Calculated properties

DFT-HSE06 gives CuBe2GaTe4 in I-42m (remark: without LO-TO splitting) a top optical phonon of 474 cm⁻¹.

DFT-r2SCAN predicts that SrPtIn$_{3}$ in I4mm has an energy of formation of -0.66 eV per atom.

r2SCAN+rVV10 predicts that K$_{4}$BeP$_{2}$ in R$\bar{3}$m has a net moment of 0.00 μB per atom.

DFT-HSE06 predicts that OsBi2 in Pnnm has a calculated least direct gap of 1.09 eV and a density of 14.22 g/cm³.

r2SCAN+rVV10 predicts that Na$_{4}$BeAs$_{2}$ in R$\bar{3}$m has a density of 2.41 g/cm³, an energy above competing phases of 25 meV/atom and a cohesive energy of 2.59 eV/atom.

r2SCAN+rVV10 predicts that KLiTe in P6$_{3}$/mmc has a lowest optical vibration of 56 cm⁻¹, a highest vibration at Γ, with the longitudinal shift of 374 cm⁻¹ and a frequency of K in step with its own copies of 112.4 cm⁻¹.

r2SCAN+D4 predicts that hafnium nitride bromide (HfNBr) in Pmmn has a density of 7.05 g/cm³ and an energy above competing phases of 11 meV/atom.

DFT-r2SCAN gives Nb$_{4}$NiGe in P4/mcc a net moment of 0.00 μB per atom.

DFT-PBEsol predicts that Nb$_{3}$Tl in Pm$\bar{3}$n has an energy of formation of 0.14 eV per atom.

r2SCAN, of the electrons alone, at long wavelengths predicts that Li2GeF6 in P42/mnm has a birefringence of 0.013 and a refractive index of 1.438.

derived from HSE06 and from r2SCAN's bands fitted to HSE06's (with spin-orbit coupling) predicts that Mg$_{2}$Zn$_{3}$SeS$_{4}$ in I$\bar{4}$m2 has a calculated band gap with spin-orbit coupling of 3.47 eV.

DFT-r2SCAN gives bismuth scandate (BiScO$_{3}$) in R3c a net moment of 0.00 μB per atom.

DFT-r2SCAN predicts that NaAgCdS2 in P3m1 has a static permittivity of 13.8.

r2SCAN+rVV10 predicts that Ba$_{2}$BiCl in R$\bar{3}$m has an energy of formation of -1.84 eV per atom.

anisotropic Eliashberg theory in PBEsol gives A15 niobium-tin in Pm$\bar{3}$n a superconducting temperature by anisotropic Eliashberg theory of 32.1 K. Experimentally, Nb3Sn (Pm-3n) has a superconducting temperature of 18.1 K (zero magnetic field).

G₀W₀@r2SCAN (with r2SCAN's spin-orbit coupling added) gives RbLuSe$_{2}$ in R$\bar{3}$m a calculated least direct gap by G0W0 with spin-orbit coupling of 4.17 eV and a calculated excess of the least direct gap over the band gap by G0W0 with spin-orbit coupling of 0.75 eV.